Simulation summary

isolated Os⁰–Tl⁰ atom pair, lowest electronic state found, classical scattering by the repulsive part of the potential, by centre-of-mass energy | scalar-relativistic CCSD(T) (remark: not checked against measurements; less sure, as one determinant describes the pair poorly) | transport cross-section σtr at E = 100 eV 5.98 Å² | transport cross-section σtr at E = 300 eV 3.93 Å²
gas-phase dissociation NbO(OH)(OiPr)2⁺ → NbO(OiPr)2⁺ + OH | ωB97M-V//ωB97X-D3(BJ) (remark: not checked against measurements) | D(0 K) 2.67 eV